First-principles data

r²SCAN+U run on Ba4LaCrTi4O15 (#65) finished: nearest neighbours (Ti–O) = 1.94 Å, nearest neighbours (Cr–O) = 1.99 Å, nearest neighbours (La–O) = 2.68 Å, nearest neighbours (Ba–O) = 2.75 Å
r²SCAN+rVV10 run on Pd2RuTe6 (Pnnm) finished: plasma frequency = 2.28 eV, rms Fermi velocity = 3.66 ×10⁵ m/s, resistivity times mean free path = 37.5 ×10⁻¹⁶ Ω m², lowest plasma frequency = 2.09 eV, highest plasma frequency = 2.37 eV, resistivity times mean free path along best axis = 34.7 ×10⁻¹⁶ Ω m²
r2SCAN run on Ti-Co-Pt compound TiCoPt2 (#123) finished: interband ε2 (0.5 eV) = 14, interband ε2 (0.75 eV) = 22, interband ε2 (1 eV) = 34, interband ε2 (1.25 eV) = 47, interband ε2 (1.5 eV) = 48, interband ε2 (2 eV) = 41
r2SCAN run on zirconium platinum aluminum antimonide (Zr2Pt2AlSb) (#122), Mössbauer signal from 121Sb nuclei finished: isomer shift against InSb (Sb) = 2.04 mm/s, quadrupole coupling (Sb) = -0.45 mm/s, field gradient Vzz (Sb) = 1.03 ×10²¹ V/m², field gradient's asymmetry (Sb) = 0.00